Within PBEsol ΔSCF on r2SCAN+rVV10 geometries, a C atom (bonded to 3 H and Pt; C-Pt 2.03 Å; one of 2 alike) of intact adsorbed Pt(MeCp)Me3 on clean Si(100)-p(2×2) surface with asymmetric dimers (surface coverage 0.85 nm⁻²) (remark: its lab check passed, but had no case like this; partly dissociated, with a bond stretched by over 18%; at best metastable, as a reacted form is lower; less sure, as electrons probably drifted into a level that the hole pulls down) is found to have a C 1s core ionization energy (relative to the vacuum level of the surface with no adsorbate, calibrated using one experimental peak) of 289.42 eV. Nb at the Si position (NbSi) in β-Si3N4 (P63/m, #176) (total spin moment of 1 μB in the -2 charge state and 0 μB in the -3 charge state) was studied in DD-r2SCAN (remark: one charge is never the lowest (negative U)), where its configuration-coordinate difference ΔQ between the q = -2 and q = -3 equilibrium geometries equals 5.79 amu^½ Å and its maximum atomic displacement between charge states -2 and -3 equals 0.78 Å. Within DD-PBE0, a substitutional fluorine impurity (F_O) in low-density (5.24 g cm⁻³) amorphous InGaZnO4 (O site originally coordinated by two Ga at 1.81 and 1.86 Å and one Zn at 2.00 Å) (remark: a learned potential made the glass; not checked against measurements; one site in one model) is found to have a (1+/1−) charge transition level below the CBM of -0.09 eV. Ge at the Hf position (GeHf) in HfZrO4 (Pc, #7) (polar orthorhombic phase, Hf and Zr in alternate (001) planes, charge +1, spin 1/2, about C1 symmetry, nucleus: Zr with 7 O at 2.01 to 2.39 Å, 2.39 Å from the atom with the most spin) was studied in hybrid DFT (HSE06) (remark: the isotropic part lacks core polarization), where its Zr-91 spin-dipolar hyperfine constant A_dip (A∥ = A_iso + 2A_dip) equals -0.42 MHz. A Ga atom (neighbours O at 1.88, 1.91, 1.97 and 1.98 Å; H at 1.61 Å; nearest metal Ga at 2.83 Å; 1.61 Å from the defect) at an O vacancy holding one H (charge 0; as H on metal; the missing O was bonded to 3 Ga; nearest metals Ga at 1.7 Å, Ga at 1.8 Å, Ga at 2.1 Å, Ga at 3.4 Å and Ga at 3.4 Å) in amorphous Ga2O3 was studied in DFT (r2SCAN) (remark: a learned potential made the glass; this form is never the stable one in HSE06), where its s-orbital spin population in the atom's PAW sphere equals 0.026 electrons, its p component of the local spin magnetization in the PAW sphere equals 0.029 electrons and its d-orbital spin population in the atom's PAW sphere equals 0.007 electrons. C at an interstitial site (C_i) in Al3Ta (I4/mmm, #139) (D0_22 structure) was studied in LAK + defect scattering theory (remark: not checked against measurements; only the initial slope, as a whole at.% may add far less; may not be converged with the cell's size; spin-orbit coupling would change it), where its average residual resistivity per at.% over crystal directions, dilute limit equals 74.5 μΩ cm per at.%. BH2F adsorbed on Mo(110) was studied in optB88-vdW//rev-vdW-DF2 (remark: the same calculation in rev-vdW-DF2 missed its lab check), where its energy of adsorption (negative = exothermic) equals -1.94 eV and its formation energy referenced to gas-phase BH3, HF and H2 equals -3.39 eV. perovskite-structured SrTiO3 ((111) film clamped to the lattice of BaSnO3, space group Cc, pseudocubic axes a ≤ b ≤ c, single domain at 0 K and fixed strain) was studied in DFT (LDA) (remark: the same calculation in r2SCAN+rVV10 missed its lab check; the cell is polar, so this may be a frozen ferroelectric's response; omits the quantum motion that keeps real SrTiO3 non-polar), where its minimum principal static relative permittivity equals 29.1, its second-largest eigenvalue of the total (electronic + ionic) dielectric tensor equals 38.3 and its maximum static dielectric eigenvalue ε_max equals 86.2. Within DFT-PBEsol, orthorhombic CuSe2 (structure optimized with r2SCAN, axes chosen so that b > a > c) is found to have a ballistic conductance per unit area across the (001) plane of 0.534 ×10¹⁵ S/m², a ballistic conductance per unit area across the (100) plane of 0.612 ×10¹⁵ S/m², a ballistic conductance per unit area across the (010) plane of 0.464 ×10¹⁵ S/m², a ballistic conductance per unit area across the (110) plane of 0.589 ×10¹⁵ S/m², a ballistic conductance per unit area across the (101) plane of 0.563 ×10¹⁵ S/m² and a ballistic conductance per unit area across the (011) plane of 0.541 ×10¹⁵ S/m². A Ga atom (bonded to 5 O; 3.05 Å from the defect) at interstitial H (charge -1; as a hydroxyl; nearest metals Zn at 2.4 Å, In at 2.7 Å, In at 2.8 Å, Ga at 2.8 Å and Ga at 3.0 Å) in amorphous InGaZnO_x (In/Ga/Zn molar ratio 1/3/2) was studied in DFT (r2SCAN) (remark: such values missed their lab check; a learned potential made the glass; it may ionize in a larger cell; metals trap two of the electrons, and in HSE06 such forms are almost never as stable as charge +1), where its ⁷¹Ga C_Q equals 19.2 MHz and its asymmetry parameter of the nuclear quadrupole interaction equals 0.65. The ligand transfer Cl* + BBr3 → Br* + BClBr2, which hands Br to a top Hf atom (originally bonded to 4 O and 3 Cl) on chlorinated monoclinic HfO2(-111), with 9.2 Cl per nm² (1.31 nm² cell) was studied in r2SCAN+rVV10 (remark: a far lower form of the product probably exists; includes the strain of a crowded layer), where its change in zero-point energy from the separated reactants to the separated products equals 0.00 eV. the gas-phase dissociative electron attachment e⁻ + Rh(CO)(NO) → Rh(CO)⁻ + NO was studied in B2GP-PLYP-D3(BJ)//ωB97X-D3(BJ) (remark: not checked against measurements), where its reaction threshold energy from thermochemistry at 0 K equals 1.20 eV. CH2CH* dissociation to CH2C* + H* on the TiN(100) surface exposing both N and Ti was studied in RPBE//rev-vdW-DF2 (remark: not checked against measurements), where its reaction energy at infinite separation of the adsorbed species equals 1.15 eV. Intact adsorbed CH2 on OH-terminated α-cristobalite SiO2(101) bearing 4.9 single Si–OH groups per square nanometer (surface coverage 0.61 nm⁻²) was studied in r2SCAN on r2SCAN+rVV10 geometries (remark: at best metastable, as a reacted form is lower), where its adsorbate-induced VL shift vs. the surface before adsorption equals -0.20 eV. H at an interstitial site (H_i) in MgO (Fm-3m, #225) (charge -1, Td symmetry, local vibrational mode: the only one, 3-fold degenerate) was studied in DFT (r2SCAN), where its H→D isotope shift of the defect's harmonic vibrational frequency equals -487.8 cm-1 and its harmonic H/D frequency ratio with the defect's H replaced by D equals 1.391. Within DFT (r2SCAN), monoclinic (P21/c) HfO2 with Sc on 12.5% of the cation sites and Ta on 12.5% of the cation sites (stress-free, one quasi-random Hf24Sc4Ta4O64 cell) is found to have a mean static dielectric constant at fixed strain of 18.6, a lowest principal static dielectric constant at constant strain of 15.2, an intermediate principal component of the static permittivity tensor (clamped) of 19.3 and a largest principal low-frequency dielectric constant, clamped (fixed strain) of 21.4. Fe_ad on free-standing ML 2H-WS2 was studied in r2SCAN+rVV10 (remark: not checked against measurements), where its neutral defect formation energy referenced to bcc Fe equals 3.23 eV. Within DFT (r2SCAN), hydrogen interstitial (H_i) in a-In-Ga-Zn-O with In:Ga:Zn = 5:1:3 (remark: a learned potential made the glass; not checked against measurements; the RPA puts such levels lower in energy; some of its traps are shallow in r2SCAN, and may ionise in a larger cell) is found to have a σ[ε(+1/-1)], site-to-site of 0.18 eV and a SD of the (+1/-1) CTL over sites, with any downhill hop taken in both charge states of 0.22 eV. the electron-capture-induced dissociation of vapor-phase Ti(NH2) into NH2 and Ti⁻ was studied in ωB97M-V//ωB97X-D3(BJ) (remark: not checked against measurements), where its reaction threshold energy from thermochemistry at 0 K equals 3.21 eV. Within HSE06 on r2SCAN+rVV10 geometries, (Be + Ta)-doped rutile TiO2 (16-f.u. cell, Ti sites substituted with 1 Be and 2 Ta) (lowest-energy arrangement identified, zero stress, space group Cm (No. 8)) (remark: not checked against measurements; the rutile cell is partly reconstructed; the rutile cell can't hold a distortion that may lower it) is found to have a calculated electronic band gap of 3.55 eV. Within rev-vdW-DF2, the elementary step MoCl4* → MoCl3* + Cl* on Si-terminated MoSi2(10-11) (hexagonal phase) (remark: this method puts whole depositions too far uphill; the surface itself rearranges) is found to have a reaction energy at infinite separation of the adsorbed species of -1.05 eV. An O atom (bonded to 4 Zn; 3.77 Å from the defect) at an O vacancy holding two H (charge 0; as two H on metals; the missing O was bonded to 2 In and 2 Zn; nearest metals Zn at 1.9 Å, In at 2.1 Å, In at 2.2 Å, Zn at 3.0 Å and Zn at 3.3 Å) in non-crystalline In-Zn oxide of metal composition In:Zn = 1:2 was studied in HSE06 on r2SCAN geometries (remark: such values missed their lab check; a learned potential made the glass), where its ¹⁷O quadrupolar coupling constant C_Q equals -0.88 MHz. gas-phase F⁺ formation via e⁻ + CaF → Ca + F⁺ + 2e⁻ was studied in B2GP-PLYP-D3(BJ)//ωB97X-D3(BJ) (remark: not checked against measurements), where its reaction threshold energy from thermochemistry at 0 K equals 22.77 eV. B2 RhAl (Pm-3m) (r2SCAN structure) was studied in r2SCAN + Boltzmann transport with a constant relaxation time (remark: this method missed its lab check on Hall coefficients for a constant mean free path; the mean Hall coefficient's sign depends on the scattering that is assumed), where its ordinary Hall coefficient for ω_cτ ≪ 1 at 295 K (R_H < 0 for electrons) equals 1.13 ×10⁻¹⁰ m³/C.